DFT results

bare TiN(100), C atom (bonded to 4 C) of intact adsorbed tBuCOOH, coverage 0.86 per nm²
functional: r²SCAN+rVV10
remark: at best metastable, as a reacted form is lower
minimum bond distance r_min(C–C): 1.53 angstrom
maximum bond distance r_max(C–C): 1.55 angstrom
vertical position with respect to the top non-H surface atom prior to adsorption: 2.9 angstrom

(2×2)-O_fcc/Ir(111) at θ_O = 0.25, C atom (bonded to 2 C and N, and to Ir of the surface) of intact adsorbed aniline, adsorbed at a surface density of 0.98 × 10¹⁴ per cm²
functional: r²SCAN+rVV10
remark: a bond of the surface opens
minimum bond distance r_min(C–C): 1.41 angstrom
maximum bond distance r_max(C–C): 1.47 angstrom
C–N bond length: 1.44 angstrom
carbon–iridium bond distance to the surface: 2.24 angstrom
vertical position with respect to the top non-H surface atom prior to adsorption: 0.9 angstrom

pristine (0001) facet of β-phase Si3N4, C atom (bonded to 2 C and N) of intact adsorbed aniline, adsorbed at a surface density of 0.67 × 10¹⁴ per cm²
functional: r²SCAN+rVV10
remark: the surface is metastable, as it has a lower form
minimum bond distance r_min(C–C): 1.34 angstrom
maximum bond distance r_max(C–C): 1.46 angstrom
C–N bond length: 1.46 angstrom
vertical position with respect to the top non-H surface atom prior to adsorption: 1.5 angstrom

Si(100)-(2×1) with two H atoms per dimer, one at each end, C atom (in C11H21O2; bonded to 2 C and O) of reacted 2,2,6,6-tetramethyl-3,5-heptanedione (enol) (turned into C11H21O2 (with H from the slab, on Si)), adsorbed at a surface density of 0.42 × 10¹⁴ per cm²
functional: r²SCAN+rVV10
remark: other products may be lower
minimum bond distance r_min(C–C): 1.34 angstrom
maximum bond distance r_max(C–C): 1.51 angstrom
C–O bond length: 1.36 angstrom
vertical position with respect to the top non-H surface atom prior to adsorption: 3.7 angstrom

gaseous bis(ethylcyclopentadienyl)magnesium (Mg(EtCp)2), C atom (bonded to 3 C and Mg; one of 2 alike), isolated molecular species
functional: r²SCAN+rVV10
minimum bond distance r_min(C–C): 1.42 angstrom
maximum bond distance r_max(C–C): 1.50 angstrom
C–Mg bond length: 2.33 angstrom

Ru(0001) (clean surface), C atom (in C8H10O2Ru; bonded to 3 C and Ru; one of 2 alike) of the adsorbed product of the step Ru(dmbd)(CO)3 → Ru(dmbd)(CO)2* + CO* (dmbd = 2,3-dimethylbutadiene), adsorbed at a surface density of 0.99 × 10¹⁴ per cm²
functional: r²SCAN+rVV10
remark: the product may have lower forms
minimum bond distance r_min(C–C): 1.42 angstrom
maximum bond distance r_max(C–C): 1.50 angstrom
C–Ru bond length: 2.21 angstrom
vertical position with respect to the top non-H surface atom prior to adsorption: 4.3 angstrom

gaseous methoxo(methyl)bis(methylcyclopentadienyl)hafnium (Hf(MeCp)2Me(OMe)), C atom (bonded to 3 C and Hf; one of 2 alike), isolated molecular species
functional: r²SCAN+rVV10
minimum bond distance r_min(C–C): 1.41 angstrom
maximum bond distance r_max(C–C): 1.49 angstrom
C–Hf bond length: 2.55 angstrom